Computed values

formula & symmetry & method & G$_{Hill}$ [GPa] & isotropic Young's modulus in the Voigt–Reuss–Hill (VRH) scheme [GPa] & highest Γ-point phonon frequency of the simulation cell [cm^-1] & energy of mixing ΔE$_{mix}$ (reference states: NbMoAs$_2$ and TaNbAs$_2$, both in space group Pc) [meV/atom] & Poisson's ratio from the Hill-averaged bulk and shear moduli & longitudinal sound velocity v$_l$ (polycrystalline) [km/s] \\
\hline
As$_4$MoNb$_2$Ta & P1 & PET-MAD-S 1.6 (machine-learned potential) & 92.08 & 231.6 & 279.4 & -1.796 & 0.258 & 5.532 \\